Simulation summary

Within r2SCAN+SOC, W5Nb3 (Im-3m) is found to have a calculated E_g of 0.00 eV.
Bi3Ru2Co4Mn3 (Imm2) was studied in HSE06 hybrid DFT, where its calculated E_g equals 0.00 eV.